Q: What does HSE06 ΔSCF on r2SCAN+rVV10 geometries give for a C atom (in a molecule with no bond to the surface; bonded to 2 H, N and C; one of 8 alike) of intact adsorbed Hf(NEt2)4 on hydroxylated α-Al2O3(0001), with 15.3 bridging OH per nm² (coverage 0.73 per nm²) (remark: not checked against measurements)?
A: The core-level C 1s binding-energy shift (relative to C bonded to 2 H, N and C in gaseous Hf(NEt2)4, a mean over 8 such atoms) is -0.74 eV.

Q: What does r2SCAN give for an O atom (bonded to 3 Zn; to 4 Zn without the defect; 2.99 Å from the defect) at an O vacancy holding one H (charge -1; as H on metal; the missing O was bonded to 4 Zn; nearest metals Zn at 1.9 Å, Zn at 1.9 Å, Zn at 2.0 Å, Zn at 2.5 Å and In at 3.0 Å) in non-crystalline In-Zn oxide of metal composition In:Zn = 1:5 (remark: such values missed their lab check; a learned potential made the glass; it may ionize in a larger cell; metals trap two of the electrons, and in HSE06 such forms are almost never as stable as charge +1)?
A: The quadrupole coupling C_Q of ¹⁷O is 1.94 MHz and the field-gradient asymmetry η is 0.55.